DFT results

1. otherwise H-saturated Si(001)(2×1) containing rebonded SB steps, reaction SiH3Cl(g) → SiH3* + Cl* (dissociative adsorption) at the two atoms of the upper terrace's last dimer (bare Si and bare Si), 4.73 nm² cell: transition-state theory on r2SCAN+rVV10 (remark: this method missed its lab check on barriers) log10 of the rate of crossing the barrier in s⁻¹ (from the gas at 1 Torr, per free site, 400 °C) 2.3, log10 of the rate of crossing the barrier in s⁻¹ (from the gas at 1 Torr, per free site, 600 °C) 2.2, log10 of the rate of crossing the barrier in s⁻¹ (from the gas at 1 Torr, per free site, 800 °C) 2.3, log10 of the rate of crossing the barrier in s⁻¹ (from the gas at 1 Torr, per free site, 1000 °C) 2.3, log10 of the rate constant of crossing the barrier in s⁻¹ (from the adsorbed state, 400 °C) 10.5, log10 of the rate constant of crossing the barrier in s⁻¹ (from the adsorbed state, 600 °C) 10.7
2. (101)-oriented alpha-cristobalite SiO2 with a silanol number of 4.9 OH/nm2 (all single silanols), reaction O-SiH2(NEt2)* + NH2 → O-SiH2(NEtCHMe)* + NH3 (hydrogen abstraction by a radical; following O-H* + SiH2(NEt2)2 → O-SiH2(NEt2)* + HNEt2; the grafted Si is bonded to one O of the surface), 1.63 nm² cell: transition-state theory on HSE06-D3(BJ)//r2SCAN+rVV10 with a CCSD(T) cluster correction (remark: not checked against measurements; depends by tenths of an eV on whether the radical is hydrogen-bonded; depends on whether the radical takes a hydrogen bond) log10 of the rate of crossing the barrier in s⁻¹ (from the gas at 1 Torr, per free site, 100 °C) 0.0, log10 of the rate of crossing the barrier in s⁻¹ (from the gas at 1 Torr, per free site, 200 °C) 0.8, log10 of the rate of crossing the barrier in s⁻¹ (from the gas at 1 Torr, per free site, 300 °C) 1.3, log10 of the rate of crossing the barrier in s⁻¹ (from the gas at 1 Torr, per free site, 400 °C) 1.7